{"compound": "a-SiO2 with a surface OH coverage of 4.1 per nm²", "system": "reaction O-H* + HfCp(NMe2)3 → O-Hf(C5H5)(NMe2)2* + HNMe2 (HfCp(NMe2)3 = (cyclopentadienyl)tris(dimethylamido)hafnium) at a full inhibitor layer of benzotriazole (bound by benzotriazole + OH* → C6H4N3* + H2O; 2.1 per nm²), less one molecule per cell,, 1.45 nm² surface unit cell, gas-phase pressure of 10 Pa", "method": "transition-state theory on ωB97M-V//r2SCAN+rVV10", "remark": "not checked against measurements; from a constrained structure, not a true saddle; one patch of a glass that a learned potential made; the reference layer relaxed to a lower form; the slab has a lower form; with estimated vibrations", "lg(r_net / s⁻¹) per site, competing pathways excluded, T = 150 °C": 4.1, "lg(r_net / s⁻¹) per site, competing pathways excluded, T = 250 °C": 3.1, "lg(r_net / s⁻¹) per site, competing pathways excluded, T = 350 °C": 1.9}